Relaxed structures from a DFT study of Si3H8 adsorbed on Si-terminated C54-TiSi2(111) precovered with 3.9 (Cp) per nm²

They can include metastable forms and reference structures, such as a clean host or a free molecule. Learned potentials proposed many of the starting structures, and made any amorphous part.

A slab (C35H43Si67Ti32), relaxed in rev-vdW-DF2 with the first 40 atoms held:
177
Lattice="13.9682 0 0 -5.9337 13.0041 0 0 0 27.5" pbc="T T F"
Si 10.981 0.555 6
Si 1.509 2.181 6
Si 6.006 3.806 6
Si 10.502 5.432 6
Si 1.03 7.057 6
Si 5.526 8.683 6
Si -3.946 10.308 6
Si 0.551 11.934 6
Si 8.08 1.548 6.934
Si -1.392 3.174 6.934
Si 3.104 4.799 6.934
Si 7.601 6.425 6.934
Si -1.871 8.05 6.934
Si 2.625 9.676 6.934
Si 7.122 11.301 6.934
Si -2.35 12.927 6.934
Ti 13.449 0.798 7.256
Ti 3.977 2.423 7.256
Ti 8.473 4.049 7.256
Ti -0.999 5.674 7.256
Ti 3.498 7.3 7.256
Ti 7.994 8.925 7.256
Ti -1.478 10.551 7.256
Ti 3.019 12.176 7.256
Ti 6.051 0.165 8.19
Ti 10.548 1.791 8.19
Ti 1.076 3.416 8.19
Ti 5.572 5.042 8.19
Ti 10.068 6.667 8.19
Ti 0.597 8.293 8.19
Ti 5.093 9.918 8.19
Ti -4.379 11.544 8.19
Si 1.948 1.04 8.512
Si 6.445 2.666 8.512
Si 10.941 4.291 8.512
Si 1.469 5.917 8.512
Si 5.965 7.542 8.512
Si -3.506 9.168 8.512
Si 0.99 10.793 8.512
Si 5.486 12.419 8.512
Si 8.489 0.454 9.441
Si 3.495 3.721 9.449
Si 8.014 5.336 9.445
Si 12.975 2.086 9.455
Si -1.457 6.96 9.456
Si 3.044 8.589 9.46
Si 7.558 10.198 9.456
Si -1.94 11.845 9.458
Si 8.838 2.903 9.713
Si -0.632 4.555 9.746
Si 8.368 7.791 9.714
Si -1.098 9.414 9.736
Si 3.382 11.053 9.724
Si 7.88 12.659 9.721
Si 4.342 1.304 9.763
Si 3.868 6.18 9.762
Si 1.445 2.288 10.55
Si 10.431 5.561 10.539
Si 5.467 8.791 10.528
Si 10.887 0.659 10.582
Si 5.956 3.928 10.551
Si 1 7.183 10.594
Si -4.008 10.421 10.584
Si 0.473 12.037 10.585
Ti 6.825 1.515 11.134
Ti 6.35 6.407 11.134
Ti 11.304 3.154 11.151
Ti 1.855 4.766 11.199
Ti -3.111 8.028 11.184
Ti 1.378 9.664 11.158
Ti 5.884 11.287 11.163
Ti -3.597 12.904 11.178
Ti 13.311 0.822 11.887
Ti 8.409 4.119 11.89
Ti 7.981 9.007 11.875
Ti -1.564 10.597 11.905
Ti 2.874 12.273 11.894
Ti 3.917 2.467 12.041
Ti -1.073 5.707 12.014
Ti 3.438 7.397 12.004
Si 4.824 0.068 12.232
Si 9.311 1.722 12.227
Si -0.2 3.318 12.189
Si 4.328 5.024 12.224
Si 8.806 6.644 12.21
Si -0.588 8.233 12.248
Si 3.793 9.955 12.181
Si 8.372 11.482 12.254
Si 6.142 3.52 12.919
Si 5.699 8.662 12.863
Si 1.533 1.827 12.972
Si 10.549 5.117 12.955
Si 11.081 0.265 13.126
Si 1.173 6.638 13.052
Si -3.811 10.001 13.135
Si 0.673 11.682 13.182
H 8.541 4.052 13.903
C 7.484 3.91 14.323
H 2.755 8.645 14.453
H 3.633 3.364 14.627
H -1.549 6.737 14.625
C -1.801 5.682 14.717
C 2.8 7.582 14.682
C 3.292 2.345 14.793
H 0.141 4.626 14.778
H 7.044 6.073 14.844
H 7.719 1.719 14.884
C -0.935 4.593 14.885
H 4.969 7.173 14.874
H 3.339 11.425 14.887
H 5.157 1.202 15.034
C 1.883 1.966 14.969
C 10.801 5.192 14.972
C 3.94 6.839 14.989
H 0.395 9.127 14.992
C 4.072 1.226 15.071
C 1.616 6.768 15.057
H 7.793 9.06 15.118
C -4.041 9.853 15.11
C 0.277 11.37 15.139
H -0.812 11.491 15.063
C 4.985 12.971 15.116
C 7.445 2.721 15.213
C 7.09 5.04 15.189
C 4.361 11.639 15.191
H 1.131 2.681 15.312
C 12.272 3.457 15.288
H 10 5.848 15.324
H -4.263 10.92 15.288
C 1.903 0.598 15.437
H 10.313 0.835 15.415
C 10.94 3.815 15.379
C 3.211 0.159 15.472
H 12.677 2.465 15.461
H 0.729 7.23 15.503
C 8.815 8.946 15.478
C 0.725 10.018 15.517
C 3.541 5.618 15.615
H 1.016 0.009 15.664
H 10.107 3.171 15.659
C 2.168 5.576 15.678
C 5.273 10.751 15.707
C 6.309 12.791 15.737
H -2.409 12.167 15.773
H 12.958 0.585 15.919
C -2.878 9.329 15.862
H 5.107 9.684 15.865
H -1.879 9.759 15.852
H 4.229 4.866 15.997
C 6.475 11.469 16.054
C 0.936 12.259 16.121
H 6.722 0.329 16.185
H 1.585 4.793 16.157
C 9.289 7.986 16.327
C 6.82 4.555 16.44
C 7.03 3.124 16.454
H 7.359 11.023 16.508
C -3.268 8.224 16.565
C 1.598 10.111 16.565
H 8.707 7.175 16.767
C 1.721 11.504 16.944
H 2.126 9.284 17.04
H -2.628 7.613 17.203
H 6.874 2.48 17.319
H 6.486 5.143 17.294
H -4.707 11.498 17.666
H 2.352 11.877 17.75
H -1.141 11.413 17.932
H 3.078 1.937 18.059
H 0.652 1.958 18.114
Si 1.877 1.424 18.787
Si -4.095 12.078 18.901
Si -1.943 11.187 19.169
H -2 9.724 19.46
H -4.962 11.681 20.055
H 1.913 1.971 20.179
H -1.255 11.872 20.307

A slab (C35H43Si67Ti32), relaxed in rev-vdW-DF2 with the first 40 atoms held:
177
Lattice="13.9682 0 0 -5.9337 13.0041 0 0 0 27.5" pbc="T T F"
Si 10.981 0.555 6
Si 1.509 2.181 6
Si 6.006 3.806 6
Si 10.502 5.432 6
Si 1.03 7.057 6
Si 5.526 8.683 6
Si -3.946 10.308 6
Si 0.551 11.934 6
Si 8.08 1.548 6.934
Si -1.392 3.174 6.934
Si 3.104 4.799 6.934
Si 7.601 6.425 6.934
Si -1.871 8.05 6.934
Si 2.625 9.676 6.934
Si 7.122 11.301 6.934
Si -2.35 12.927 6.934
Ti 13.449 0.798 7.256
Ti 3.977 2.423 7.256
Ti 8.473 4.049 7.256
Ti -0.999 5.674 7.256
Ti 3.498 7.3 7.256
Ti 7.994 8.925 7.256
Ti -1.478 10.551 7.256
Ti 3.019 12.176 7.256
Ti 6.051 0.165 8.19
Ti 10.548 1.791 8.19
Ti 1.076 3.416 8.19
Ti 5.572 5.042 8.19
Ti 10.068 6.667 8.19
Ti 0.597 8.293 8.19
Ti 5.093 9.918 8.19
Ti -4.379 11.544 8.19
Si 1.948 1.04 8.512
Si 6.445 2.666 8.512
Si 10.941 4.291 8.512
Si 1.469 5.917 8.512
Si 5.965 7.542 8.512
Si -3.506 9.168 8.512
Si 0.99 10.793 8.512
Si 5.486 12.419 8.512
Si -1.458 6.949 9.448
Si 7.513 10.219 9.45
Si -1.935 11.834 9.445
Si 8.492 0.462 9.456
Si 12.993 2.084 9.457
Si 3.544 3.694 9.45
Si 8.009 5.34 9.462
Si 3.024 8.586 9.452
Si 4.349 1.287 9.712
Si 8.852 2.915 9.738
Si -0.628 4.545 9.73
Si 3.857 6.158 9.719
Si -1.112 9.398 9.719
Si 3.383 11.058 9.739
Si 8.362 7.803 9.767
Si 7.882 12.678 9.755
Si 1.441 2.284 10.526
Si 5.459 8.786 10.549
Si -3.992 10.424 10.547
Si 0.475 12.071 10.532
Si 10.948 0.68 10.587
Si 5.938 3.917 10.586
Si 10.424 5.533 10.588
Si 0.936 7.164 10.614
Ti 1.86 4.77 11.119
Ti -3.116 8.016 11.146
Ti 1.347 9.676 11.124
Ti -3.605 12.903 11.129
Ti 6.836 1.529 11.193
Ti 11.334 3.159 11.157
Ti 6.349 6.4 11.187
Ti 5.87 11.265 11.192
Ti 3.957 2.507 11.871
Ti 8.378 4.09 11.912
Ti -1.141 5.768 11.895
Ti 3.338 7.333 11.891
Ti -1.529 10.614 11.892
Ti 13.383 0.892 11.996
Ti 7.936 8.965 12.045
Ti 2.947 12.218 12.008
Si 4.777 0.142 12.207
Si 9.363 1.735 12.239
Si -0.22 3.46 12.209
Si 4.332 4.989 12.237
Si 8.85 6.563 12.241
Si 3.807 9.826 12.178
Si 8.342 11.525 12.219
Si -0.592 8.208 12.276
Si 1.678 2.125 12.854
Si -3.807 10.038 12.913
Si 0.602 11.641 12.945
Si 11.123 0.137 13.037
Si 5.539 8.341 12.968
Si 6.114 3.537 13.151
Si 10.623 5.126 13.176
Si 1.16 6.68 13.191
H -1.411 10.571 13.912
C -2.47 10.423 14.321
H 12.73 2.133 14.395
H 8.484 0.246 14.598
C 12.757 1.072 14.632
H 7.715 9.874 14.627
C 2.268 12.203 14.69
H 2.293 4.125 14.778
H -0.11 5.332 14.839
H -2.281 8.22 14.797
C 7.34 8.864 14.775
H 4.179 11.096 14.753
H 0.949 0.637 14.865
C 3.103 11.091 14.865
H -2.89 12.574 14.906
C -0.085 0.321 14.976
C 11.557 0.294 15.032
C 0.844 5.862 14.987
H 9.169 7.66 15.032
C 5.922 8.532 14.956
C 0.89 11.754 14.952
H 9.928 2.704 15.141
C 5.83 3.435 15.133
C 8.083 7.718 15.051
H 3.745 2.513 15.161
C 10.404 4.918 15.171
C -2.541 9.209 15.17
C -2.865 11.53 15.215
H 5.54 4.49 15.277
C 2.005 5.016 15.332
H 9.386 5.324 15.257
H 5.189 9.272 15.287
C 2.314 9.975 15.274
H 0.112 12.437 15.303
H 10.679 0.795 15.45
C 7.186 6.679 15.445
C 5.891 7.167 15.426
H 2.679 8.964 15.448
C 0.994 10.376 15.366
C 4.777 2.462 15.502
C 10.547 3.497 15.554
H 0.143 9.756 15.641
C 7.525 12.135 15.643
H 7.466 5.66 15.704
H 4.975 6.623 15.656
C 6.15 12.121 15.701
C 7.022 2.986 15.883
H 7.987 3.488 15.88
C -2.545 5.614 15.985
H -2.387 6.688 15.997
C 0.834 6.915 16.023
H 0.07 7.685 16.104
H 8.194 11.385 16.058
H 5.549 11.37 16.209
C 5.317 1.525 16.339
C 11.573 3.38 16.449
C 2.64 5.559 16.416
C -2.973 9.574 16.417
C -3.162 11.007 16.445
C 6.712 1.847 16.57
C -1.85 4.693 16.715
H 4.786 0.682 16.782
C 1.915 6.739 16.842
H 11.937 2.455 16.898
H 3.53 5.157 16.902
H 7.394 1.271 17.197
H -3.16 8.9 17.253
H -3.501 11.573 17.313
H -1.012 4.903 17.379
H 2.191 7.373 17.685
H 6.884 9.161 17.68
H 9.316 6.991 17.841
H 5.699 5.412 17.971
H 9.071 4.594 18.162
H 4.542 8.758 18.164
Si 8.757 5.936 18.738
Si 5.938 8.536 18.656
Si 6.437 6.258 18.96
H 6.089 9.257 19.958
H 9.419 6.064 20.071
H 5.99 5.835 20.326

A slab (C35H43Si67Ti32), relaxed in rev-vdW-DF2 with the first 40 atoms held:
177
Lattice="13.9682 0 0 -5.9337 13.0041 0 0 0 27.5" pbc="T T F"
Si 10.981 0.555 6
Si 1.509 2.181 6
Si 6.006 3.806 6
Si 10.502 5.432 6
Si 1.03 7.057 6
Si 5.526 8.683 6
Si -3.946 10.308 6
Si 0.551 11.934 6
Si 8.08 1.548 6.934
Si -1.392 3.174 6.934
Si 3.104 4.799 6.934
Si 7.601 6.425 6.934
Si -1.871 8.05 6.934
Si 2.625 9.676 6.934
Si 7.122 11.301 6.934
Si -2.35 12.927 6.934
Ti 13.449 0.798 7.256
Ti 3.977 2.423 7.256
Ti 8.473 4.049 7.256
Ti -0.999 5.674 7.256
Ti 3.498 7.3 7.256
Ti 7.994 8.925 7.256
Ti -1.478 10.551 7.256
Ti 3.019 12.176 7.256
Ti 6.051 0.165 8.19
Ti 10.548 1.791 8.19
Ti 1.076 3.416 8.19
Ti 5.572 5.042 8.19
Ti 10.068 6.667 8.19
Ti 0.597 8.293 8.19
Ti 5.093 9.918 8.19
Ti -4.379 11.544 8.19
Si 1.948 1.04 8.512
Si 6.445 2.666 8.512
Si 10.941 4.291 8.512
Si 1.469 5.917 8.512
Si 5.965 7.542 8.512
Si -3.506 9.168 8.512
Si 0.99 10.793 8.512
Si 5.486 12.419 8.512
Si -1.457 6.95 9.448
Si 7.513 10.219 9.45
Si -1.935 11.834 9.444
Si 8.493 0.46 9.456
Si 12.993 2.084 9.456
Si 3.544 3.694 9.451
Si 8.01 5.341 9.461
Si 3.024 8.585 9.453
Si 4.349 1.287 9.712
Si 8.852 2.913 9.737
Si -0.628 4.546 9.73
Si 3.858 6.159 9.721
Si -1.112 9.398 9.718
Si 3.384 11.057 9.74
Si 8.362 7.803 9.767
Si 7.881 12.678 9.756
Si 1.44 2.285 10.525
Si -3.991 10.424 10.549
Si 0.475 12.071 10.532
Si 10.949 0.68 10.59
Si 5.937 3.917 10.585
Si 10.424 5.534 10.586
Si 0.937 7.163 10.615
Si 5.46 8.786 10.552
Ti 1.86 4.769 11.121
Ti -3.116 8.016 11.146
Ti 1.347 9.675 11.123
Ti -3.604 12.904 11.127
Ti 6.837 1.529 11.19
Ti 11.333 3.159 11.154
Ti 6.349 6.399 11.185
Ti 5.87 11.264 11.192
Ti 3.958 2.506 11.872
Ti 8.382 4.092 11.909
Ti -1.141 5.768 11.896
Ti 3.335 7.329 11.896
Ti -1.529 10.615 11.89
Ti 13.382 0.89 11.998
Ti 7.934 8.965 12.045
Ti 2.95 12.216 12.01
Si 4.779 0.143 12.206
Si 9.367 1.734 12.241
Si -0.221 3.457 12.208
Si 4.336 4.987 12.242
Si 8.845 6.566 12.238
Si 3.81 9.822 12.18
Si 8.344 11.523 12.219
Si -0.594 8.21 12.273
Si 1.678 2.119 12.852
Si -3.805 10.032 12.916
Si 0.603 11.639 12.944
Si 11.126 0.129 13.043
Si 5.539 8.327 12.973
Si 6.119 3.525 13.144
Si 10.623 5.15 13.174
Si 1.151 6.68 13.195
H -1.406 10.584 13.903
C -2.463 10.435 14.316
H 12.733 2.115 14.404
H 8.481 0.245 14.597
C 12.764 1.052 14.637
H 7.717 9.851 14.623
C 2.267 12.201 14.69
H 2.182 4.085 14.773
H -0.192 5.359 14.825
H -2.242 8.241 14.825
C 7.341 8.845 14.791
H 4.178 11.097 14.761
H 0.958 0.624 14.856
C 3.102 11.09 14.869
C 0.888 11.752 14.95
H -2.893 12.591 14.876
C -0.075 0.303 14.969
C 11.568 0.268 15.04
C 0.777 5.856 14.982
C 5.92 8.516 14.961
H 10.171 2.648 15.054
C 5.878 3.418 15.127
H 9.165 7.641 15.078
C 8.08 7.704 15.096
H 3.752 2.6 15.197
C 10.33 4.897 15.155
H 9.264 5.155 15.19
C -2.517 9.232 15.181
C -2.86 11.551 15.199
H 5.642 4.484 15.288
C 1.919 4.987 15.323
H 5.187 9.26 15.281
C 2.313 9.975 15.28
H 0.108 12.434 15.299
C 0.992 10.375 15.367
H 10.692 0.76 15.476
C 4.787 2.496 15.517
C 10.666 3.505 15.505
C 7.178 6.672 15.499
C 5.883 7.158 15.452
H 2.678 8.965 15.457
H 0.141 9.756 15.642
C 7.543 12.111 15.631
H 4.965 6.616 15.68
C 6.169 12.092 15.697
C 7.064 2.908 15.85
H 8.054 3.357 15.82
H 7.458 5.661 15.789
C 11.216 5.711 16.012
C 0.802 6.918 16.007
H 8.218 11.361 16.039
H -2.766 6.794 16.063
H 0.052 7.702 16.091
H 5.574 11.335 16.203
C 5.296 1.534 16.343
C 11.687 3.509 16.416
C 2.583 5.528 16.39
C -2.943 9.61 16.427
C -3.144 11.042 16.438
C 6.71 1.788 16.546
C -1.943 4.879 16.732
H 4.735 0.715 16.793
H 12.177 2.633 16.841
C 1.891 6.728 16.813
H 3.475 5.115 16.863
H 7.375 1.178 17.158
H -3.116 8.948 17.276
H -3.481 11.617 17.301
H -1.157 5.187 17.421
H 2.193 7.365 17.645
H 6.797 9.138 17.71
H 8.94 4.675 17.968
H 5.593 5.385 17.98
H 9.256 7.084 18.112
H 4.445 8.732 18.139
Si 5.83 8.51 18.662
Si 8.643 5.894 18.776
Si 6.32 6.232 18.977
H 5.949 9.226 19.97
H 9.266 5.745 20.125
H 5.85 5.814 20.336

A slab (C35H43Si67Ti32), relaxed in rev-vdW-DF2 with the first 40 atoms held:
177
Lattice="13.9682 0 0 -5.9337 13.0041 0 0 0 27.5" pbc="T T F"
Si 10.981 0.555 6
Si 1.509 2.181 6
Si 6.006 3.806 6
Si 10.502 5.432 6
Si 1.03 7.057 6
Si 5.526 8.683 6
Si -3.946 10.308 6
Si 0.551 11.934 6
Si 8.08 1.548 6.934
Si -1.392 3.174 6.934
Si 3.104 4.799 6.934
Si 7.601 6.425 6.934
Si -1.871 8.05 6.934
Si 2.625 9.676 6.934
Si 7.122 11.301 6.934
Si -2.35 12.927 6.934
Ti 13.449 0.798 7.256
Ti 3.977 2.423 7.256
Ti 8.473 4.049 7.256
Ti -0.999 5.674 7.256
Ti 3.498 7.3 7.256
Ti 7.994 8.925 7.256
Ti -1.478 10.551 7.256
Ti 3.019 12.176 7.256
Ti 6.051 0.165 8.19
Ti 10.548 1.791 8.19
Ti 1.076 3.416 8.19
Ti 5.572 5.042 8.19
Ti 10.068 6.667 8.19
Ti 0.597 8.293 8.19
Ti 5.093 9.918 8.19
Ti -4.379 11.544 8.19
Si 1.948 1.04 8.512
Si 6.445 2.666 8.512
Si 10.941 4.291 8.512
Si 1.469 5.917 8.512
Si 5.965 7.542 8.512
Si -3.506 9.168 8.512
Si 0.99 10.793 8.512
Si 5.486 12.419 8.512
Si -1.457 6.949 9.448
Si 7.512 10.22 9.449
Si -1.935 11.834 9.444
Si 8.492 0.461 9.455
Si 12.993 2.085 9.457
Si 3.545 3.694 9.451
Si 8.009 5.342 9.462
Si 3.025 8.585 9.452
Si 4.349 1.288 9.712
Si 8.852 2.915 9.737
Si -0.628 4.546 9.73
Si 3.858 6.159 9.721
Si -1.112 9.397 9.718
Si 3.383 11.057 9.739
Si 8.362 7.805 9.767
Si 7.882 12.679 9.756
Si 1.442 2.284 10.525
Si -3.99 10.424 10.547
Si 0.475 12.072 10.531
Si 10.948 0.68 10.587
Si 5.938 3.918 10.586
Si 10.425 5.533 10.586
Si 0.938 7.163 10.616
Si 5.462 8.785 10.553
Ti 1.861 4.77 11.121
Ti -3.115 8.015 11.146
Ti 1.347 9.675 11.121
Ti -3.604 12.904 11.128
Ti 6.836 1.529 11.19
Ti 11.333 3.158 11.156
Ti 6.348 6.4 11.187
Ti 5.87 11.265 11.193
Ti 3.959 2.506 11.873
Ti 8.381 4.091 11.91
Ti -1.14 5.768 11.896
Ti 3.338 7.331 11.896
Ti -1.528 10.614 11.889
Ti 13.382 0.89 11.997
Ti 7.934 8.965 12.049
Ti 2.948 12.216 12.007
Si 4.781 0.142 12.206
Si 9.363 1.735 12.24
Si -0.221 3.458 12.207
Si 4.336 4.987 12.239
Si 8.846 6.565 12.236
Si 3.808 9.825 12.177
Si 8.344 11.524 12.218
Si -0.591 8.208 12.275
Si 1.677 2.124 12.853
Si -3.804 10.032 12.912
Si 0.604 11.634 12.943
Si 11.122 0.138 13.039
Si 5.539 8.342 12.978
Si 6.119 3.532 13.148
Si 10.623 5.146 13.176
Si 1.156 6.679 13.198
H -1.408 10.591 13.903
C -2.466 10.436 14.314
H 12.725 2.131 14.398
H 8.475 0.235 14.603
C 12.752 1.069 14.631
H 7.729 9.863 14.617
H 4.183 11.093 14.742
C 2.266 12.19 14.688
H 2.276 4.117 14.768
H -0.133 5.323 14.836
H -2.238 8.241 14.818
C 7.35 8.855 14.765
H 0.946 0.633 14.854
C 3.107 11.081 14.854
C 0.891 11.731 14.95
H -2.908 12.588 14.875
C -0.088 0.316 14.967
C 11.554 0.291 15.036
C 0.823 5.848 14.991
H 9.175 7.642 15.008
C 8.089 7.704 15.038
C 5.932 8.533 14.972
H 10.037 2.687 15.093
C 5.851 3.418 15.13
H 3.751 2.533 15.161
C 10.349 4.924 15.167
H 9.303 5.252 15.214
C -2.515 9.23 15.177
C -2.869 11.548 15.197
H 5.583 4.476 15.286
C 1.987 5.005 15.327
H 5.206 9.278 15.303
C 2.325 9.958 15.258
H 0.108 12.406 15.306
C 7.19 6.673 15.448
C 5.899 7.169 15.444
H 2.695 8.947 15.423
C 1.002 10.351 15.355
H 10.677 0.789 15.461
C 4.784 2.46 15.497
C 10.593 3.514 15.528
H 0.155 9.725 15.626
C 7.524 12.129 15.633
H 7.466 5.659 15.723
H 4.985 6.632 15.695
C 6.15 12.116 15.699
C 7.04 2.94 15.87
H 8.015 3.423 15.864
C 11.295 5.684 16.008
H -2.608 6.766 16.045
C 0.817 6.9 16.027
H 8.195 11.377 16.044
H 0.048 7.664 16.119
H 5.55 11.365 16.208
C 5.311 1.507 16.323
C 11.62 3.458 16.43
C 2.631 5.551 16.404
C -2.943 9.605 16.422
C -3.152 11.036 16.436
C 6.712 1.802 16.549
C -1.912 4.804 16.726
H 4.767 0.668 16.759
C 1.907 6.728 16.837
H 12.051 2.555 16.862
H 3.529 5.153 16.878
H 7.386 1.209 17.168
H -3.109 8.942 17.271
H -3.493 11.607 17.299
H -1.095 5.064 17.399
H 2.187 7.362 17.679
H 8.715 5.25 17.79
H 8.151 8.941 17.831
H 6.083 7.842 18.478
Si 7.515 8.05 18.849
H -2.377 7.362 18.926
Si 8.684 6.023 19.068
Si 10.857 6.439 19.845
H -2.32 5.181 19.987
H 7.97 5.195 20.092
H 7.559 8.756 20.167
H -3.196 7.101 21.183
